{"compound": "bare NiAl(110)", "system": "ordered monolayer of the alkyne C8H6 (R-C≡CH → RCC* + ½ H2, R = phenyl), 4.33 molecules per nm², 2 per cell", "method": "optB88-vdW on rev-vdW-DF2 geometries", "remark": "not checked against measurements; noisy by about 0.05 eV", "work function of the uncoated surface [eV]": 4.88}
{"compound": "bare CoSi2(111), ending in a Si-Co-Si trilayer", "system": "ordered monolayer of the phosphonic acid C4H11O3P (R-PO(OH)2 → RPO3H* + ½ H2, R = butyl), areal density 4.1 nm⁻², 2-molecule supercell", "method": "r²SCAN+rVV10 on rev-vdW-DF2 geometries", "remark": "not checked against measurements", "work function of the uncoated surface [eV]": 5.34}
{"compound": "bare θ-TaN(0001), Ta termination", "system": "ordered monolayer of the amine C8H19N (R-NH2 → RNH2*, R = octyl), areal density 4.48 nm⁻², 1-molecule supercell", "method": "rev-vdW-DF2", "remark": "not checked against measurements", "work function of the uncoated surface [eV]": 5.31}
{"compound": "clean ZrN(100)", "system": "ordered monolayer of the amine C8H19N (R-NH2 → RNH2*, R = octyl), areal density 4.77 nm⁻², 1-molecule supercell", "method": "optB88-vdW on rev-vdW-DF2 geometries", "remark": "not checked against measurements; noisy by about 0.05 eV", "work function of the uncoated surface [eV]": 2.71}
{"compound": "bare (111)-oriented platinum surface", "system": "ordered monolayer of the thiol C11H25NS (R-SH → RS* + ½ H2, R = 11-aminoundecyl), areal density 4.28 nm⁻², 2-molecule supercell", "method": "optB88-vdW on rev-vdW-DF2 geometries", "remark": "not checked against measurements; noisy by about 0.05 eV", "work function of the uncoated surface [eV]": 6.00}
{"compound": "clean RuAl(110)", "system": "ordered monolayer of the alkyne C6H10 (R-C≡CH → RCC* + ½ H2, R = butyl), areal density 3.99 nm⁻², 1-molecule supercell", "method": "optB88-vdW on rev-vdW-DF2 geometries", "remark": "not checked against measurements; r2SCAN+rVV10's magnetism here may be an artefact; noisy by about 0.05 eV", "work function of the uncoated surface [eV]": 4.92}
{"compound": "bare (110)-oriented tantalum surface", "system": "ordered monolayer of the thiol C7H8S (R-SH → RS* + ½ H2, R = benzyl), areal density 5.21 nm⁻², 2-molecule supercell", "method": "optB88-vdW on rev-vdW-DF2 geometries", "remark": "not checked against measurements; noisy by about 0.05 eV", "work function of the uncoated surface [eV]": 4.99}
{"compound": "bare (111)-oriented aluminum surface", "system": "ordered monolayer of the carboxylic acid C7H5F9O2 (R-COOH → RCOO* + ½ H2, R = 1H,1H,2H,2H-perfluorohexyl), areal density 2.42 nm⁻², 1-molecule supercell", "method": "optB88-vdW on rev-vdW-DF2 geometries", "remark": "not checked against measurements; noisy by about 0.05 eV", "work function of the uncoated surface [eV]": 4.21}
{"compound": "bare (111)-oriented iridium surface", "system": "ordered monolayer of the sulfonic acid C12H26O3S (R-SO3H → RSO3* + ½ H2, R = dodecyl), areal density 3.93 nm⁻², 1-molecule supercell", "method": "BEEF-vdW on rev-vdW-DF2 geometries", "remark": "not checked against measurements", "work function of the uncoated surface [eV]": 5.71}
{"compound": "bare Pd(111)", "system": "ordered monolayer of the phosphonic acid C18H39O3P (R-PO(OH)2 → RPO3H* + ½ H2, R = octadecyl), 4.36 molecules per nm², 2 per cell", "method": "optB88-vdW on rev-vdW-DF2 geometries", "remark": "not checked against measurements; r2SCAN+rVV10's magnetism here may be an artefact; noisy by about 0.05 eV", "work function of the uncoated surface [eV]": 5.58}
{"compound": "bare (0001)-oriented titanium surface", "system": "ordered monolayer of the phosphonic acid C4H11O3P (R-PO(OH)2 → RPO3H* + ½ H2, R = butyl), areal density 3.85 nm⁻², 2-molecule supercell", "method": "r²SCAN+rVV10 on rev-vdW-DF2 geometries", "remark": "not checked against measurements; r2SCAN+rVV10's magnetism here may be an artefact", "work function of the uncoated surface [eV]": 4.62}
{"compound": "bare (111)-oriented gold surface", "system": "ordered monolayer of the amine C8H19N (R-NH2 → RNH2*, R = octyl), areal density 3.92 nm⁻², 2-molecule supercell", "method": "optB88-vdW on rev-vdW-DF2 geometries", "remark": "not checked against measurements; noisy by about 0.05 eV; without the herringbone reconstruction", "work function of the uncoated surface [eV]": 5.51}
{"compound": "clean TiN(100)", "system": "ordered monolayer of the alcohol C8H18O (R-OH → RO* + ½ H2, R = octyl), areal density 3.74 nm⁻², 1-molecule supercell", "method": "optB88-vdW on rev-vdW-DF2 geometries", "remark": "not checked against measurements; noisy by about 0.05 eV", "work function of the uncoated surface [eV]": 3.20}
{"compound": "bare W(110)", "system": "ordered monolayer of the carboxylic acid C12H22O2 (R-COOH → RCOO* + ½ H2, R = undec-10-enyl), 4.72 molecules per nm², 1 per cell", "method": "optB88-vdW on rev-vdW-DF2 geometries", "remark": "not checked against measurements; noisy by about 0.05 eV", "work function of the uncoated surface [eV]": 5.07}
{"compound": "clean RuO2(110)", "system": "ordered monolayer of the thiol C6H6S (R-SH → RS* + H*, R = phenyl, H* on a surface anion), areal density 3.4 nm⁻², 2-molecule supercell", "method": "r²SCAN+rVV10 on rev-vdW-DF2 geometries", "remark": "not checked against measurements; r2SCAN+rVV10's magnetism here may be an artefact", "work function of the uncoated surface [eV]": 5.61}
{"compound": "bare (110)-oriented molybdenum surface", "system": "ordered monolayer of the carboxylic acid C12H22O2 (R-COOH → RCOO* + ½ H2, R = undec-10-enyl), areal density 4.09 nm⁻², 2-molecule supercell", "method": "r²SCAN+rVV10 on rev-vdW-DF2 geometries", "remark": "not checked against measurements", "work function of the uncoated surface [eV]": 4.77}